Crystal; Symmetry; Method; Smallest cell that fits Si(111) within 2% [Å²]; Strain at the best simple match to Si(111) [%]
hafnium silicate (HfSiO4); I4_1/amd; DFT-r2SCAN; 64; 17.0
iron disilicide (FeSi2); Cmce; DFT-r2SCAN; 154; 6.9